DFT results

compound & space group & case & method & result \\
\hline
Al$_{2}$ScYN$_{4}$ & Cmmm & - & GGA-PBEsol & volume per atom 10.9 Å^3/atom \\
GaIn$_{2}$Al$_{2}$As$_{2}$Sb$_{3}$ & Pm & - & r²SCAN & computed E$_{g}$ 0.21 eV \\
BiAlO$_{3}$(11$\bar{2}$0) & R$\bar{3}$ & 7.6 Å film & r²SCAN & ionization potential 6.10 eV \\
Bi$_{2}$SrO$_{6}$(11$\bar{2}$0) & P$\bar{3}$1m & 11.1 Å film & GGA-PBEsol & computed direct band gap 0.874 eV \\
calcium wolframate (CaWO$_{4}$) & I4$_{1}$/a & (001) surface plane, 8.6 Å film & PET-MAD-S 1.6 (machine-learned potential) & surface energy 0.57 J m-2 \\
WGeSi & I4mm & - & PET-MAD-S 1.6 (machine-learned potential) & Voigt–Reuss–Hill shear modulus 151.5 GPa; Hill-averaged Young's modulus 358.6 GPa; elastic stiffness coefficient c$_{11}$ 347.2 GPa; elastic stiffness coefficient c$_{12}$ 108.0 GPa; elastic stiffness coefficient c$_{13}$ 95.10 GPa; elastic stiffness coefficient c$_{33}$ 412.8 GPa \\
PbInTe$_{2}$ & R$\bar{3}$m & - & PET-OMAD-S (machine-learned potential) & elastic stiffness coefficient c$_{44}$ 30.57 GPa; Hill-averaged Poisson ratio 0.320; polycrystalline longitudinal elastic wave velocity v$_{l}$ 2.957 km/s; polycrystalline shear wave velocity 1.521 km/s; Debye temperature from elastic constants 161.5 K \\
CuCo(100) & C2/m & 12.1 Å film & PET-OMat-S (machine-learned potential) & surface energy 1.76 J m-2 \\